outward oxygen transport at the WSi2(112) surface (tetragonal phase, Si termination) (least strongly bound atom of the O adlayer (9.7 nm⁻², 8 per cell), from its lowest-energy site within 2.15 Å below the surface to its lowest-energy adsorption site, other adatoms remaining on the surface) was studied in r2SCAN+rVV10 on rescaled rev-vdW-DF2 geometries (remark: not checked against measurements; the layer reconstructs the surface, and other reconstructions may be lower; metastable, as a structure with another adatom moved lies lower), where its overall electronic energy barrier (w/o ZPVE) equals 0.22 eV.

gaseous BiH2(OEt) was studied in PBE0-D3(BJ), where its Bi-H bond length (central atom to ligand) equals 1.802 Å, its Bi-O bond length (central atom to ligand) equals 2.063 Å, its partial charge on the central Bi from IAO population analysis equals 0.73 e and its q_Bader(Bi), central atom equals 1.20 e.

wurtzite GaN with 12.5% Be and 12.5% Sn on the cation sublattice (zero pressure, one Ga36Be6Sn6N48 SQS) was studied in LDA (remark: the same calculation in r2SCAN+rVV10 missed its lab check), where its ion-clamped dielectric constant perpendicular to c equals 6.03 and its high-frequency relative permittivity ε∞ along c equals 6.30.

The 11 non-hydroxyl O atoms (those within 4 Å of the defect) at interstitial H (charge +1; as a hydroxyl; nearest metals In at 2.6 Å, In at 2.8 Å, In at 2.9 Å, In at 3.2 Å and In at 3.3 Å) in amorphous In2O3 was studied in r2SCAN (remark: not checked against measurements; a learned potential made the glass; without the cell's charged background, about 0.2 eV higher per unit of positive charge), where its mean initial-state O 1s core-level shift (CLS) in binding energy vs. the same atoms without the defect equals 0.07 eV.

Within HSE06 (partly with r2SCAN force constants) + T-matrix, Sb substituting for Ga (Sb_Ga) in α-gallium nitride (electrically neutral) (remark: not checked against measurements) is found to have a resonant frequency of phonon–defect scattering of 2.6 THz.

An O atom (neighbours In at 2.02 Å (which has 4 O), In at 2.10 Å (6 O), In at 2.24 Å (4 O); 3.09 Å from the defect) at an O vacancy holding one H (charge 0; as H on metal; the missing O was bonded to 1 In, 1 Ga and 1 Zn; nearest metals Ga at 1.6 Å, In at 1.8 Å, Ga at 2.6 Å, Ga at 3.5 Å and Ga at 3.6 Å) in amorphous InGaZnO4 was studied in LAK on r2SCAN geometries (remark: a learned potential made the glass; the structure isn't a minimum in HSE06; this form is never the stable one in HSE06), where its s contribution to the local spin moment in the PAW sphere equals 0.007 electrons and its p-projected spin density integrated over the atomic PAW sphere equals 0.059 electrons.

Within scalar-relativistic LDA, an isolated pair of neutral Y and Pt atoms (lowest electronic state found, relative to the separate atoms) (remark: not checked against measurements) is found to have an interatomic potential at 0.35 Å of 10245.8 eV, an interatomic potential at 0.4 Å of 7049.3 eV, an interatomic potential at 0.45 Å of 4942.7 eV, an interatomic potential at 0.5 Å of 3499.1 eV, an interatomic potential at 0.6 Å of 1873.8 eV and an interatomic potential at 0.7 Å of 1082.5 eV.

A Ga atom (bonded to 3 O at 1.86 to 1.89 Å and 1 N at 1.88 Å; bonded to the added N; 0.4 Å into the amorphous Al2O3 from the interface) at an O vacancy with added NH (charge 0; at the interface) in a stack of a-Al2O3/a-InGaZn4O7 stack was studied in r2SCAN ΔSCF on HSE06 geometries (remark: atoms' shifts narrowly missed their lab check; one small model of the interface; includes a wider rearrangement of the stack; atoms move off their sites), where its defect-induced shift in the Ga 2p binding energy of the same atom equals -0.75 eV.

Within scalar-relativistic PBE0, an isolated pair of neutral Mg and Cd atoms (lowest electronic state found, relative to the separate atoms) (remark: not checked against measurements) is found to have an interatomic potential at 0.2 Å of 10387.9 eV, an interatomic potential at 0.25 Å of 6380.8 eV, an interatomic potential at 0.3 Å of 4206.1 eV, an interatomic potential at 0.35 Å of 2935.7 eV, an interatomic potential at 0.4 Å of 2098.9 eV and an interatomic potential at 0.45 Å of 1512.0 eV.

an isolated neutral V–In atom pair (lowest electronic state found, classical scattering, repulsive part of the potential, vs. center-of-mass energy) was studied in scalar-relativistic r2SCAN (remark: not checked against measurements), where its cross section for momentum transfer at an energy of 100 eV equals 4.47 Å², its cross section for momentum transfer at an energy of 300 eV equals 2.67 Å², its cross section for momentum transfer at an energy of 1000 eV equals 1.42 Å² and its cross section for momentum transfer at an energy of 3000 eV equals 0.738 Å².

A B–In defect pair (B_Si–In_Si) in diamond cubic silicon (charge -1, spin 1/2, about C3v symmetry, nucleus: Si with 4 Si at 2.35 to 2.36 Å, 6.25 Å from the atom with the most spin, mean of 3 alike) was studied in DD-PBE0 on HSE06 geometries, where its site spin magnetisation (Voronoi-cell integration) equals 0.019 electrons.

Within detailed balance with unit sticking on r2SCAN+rVV10//rev-vdW-DF2, Al(N(CH3)2)2Cl adsorbed on Al-terminated Al3Ta(110) (remark: the same calculation in rev-vdW-DF2 missed its lab check on binding energies) is found to have a log10(k_des/s⁻¹) at 200 °C of -14.6, a log10(k_des/s⁻¹) at 300 °C of -8.6 and a log10(k_des/s⁻¹) at 400 °C of -4.4.

the aqueous equilibrium [Ni(H2O)6]²⁺ + C6H5N3 ⇌ [Ni(C6H5N3)(H2O)5]²⁺ + H2O (ligand, in any protonation state: benzotriazole) was studied in r2SCAN-D4/SMD//B3LYP-D4 with 12 explicit outer waters (remark: the same calculation in ωB97M-V/SMD missed its lab check; the method's mean absolute error on like measurements is 1.9 log units), where its binding constant expressed as log10 K at 25 °C equals 2.2.

Within rev-vdW-DF2, adsorbed AlF(N(CH3)2)2 on the aluminum-terminated (110) surface of Al3Ti is found to have an adsorption-induced change in zero-point energy of 0.03 eV, a Bader charge on the adsorbate (net) of -1.27 e, a ΔΦ_ads at an area of 1.4 nm² per adsorbate of -0.73 eV and a highest adsorbate normal-mode frequency (harmonic approximation) of 3031 1/cm.

Within a collision-limit estimate on CCSD(T)//PBE0-D3(BJ), the gas-phase reaction Ir(iPr-amd)(CO)2 → Ir(CO)2 + iPr-amd (iPr-amd: N,N'-diisopropylacetamidinato) (remark: not checked against measurements; spin-orbit coupling is treated only roughly) is found to have a log₁₀ of the upper-bound high-pressure-limit rate coefficient in s⁻¹ at 200 °C of -29.1, a log₁₀ of the upper-bound high-pressure-limit rate coefficient in s⁻¹ at 300 °C of -20.6 and a log₁₀ of the upper-bound high-pressure-limit rate coefficient in s⁻¹ at 400 °C of -14.6.

molecular H2 trapped interstitially in an amorphous In/Ga/Zn oxide, In:Ga:Zn = 1:1:2 (relative to H2 in the gas phase, for EF at the conduction band minimum) was studied in HSE06 (relaxed in HSE06) (remark: a learned potential made the glass; not checked against measurements), where its standard deviation of the formation energy across sites next to voids where H2 remains intact (q = 0) equals 0.15 eV.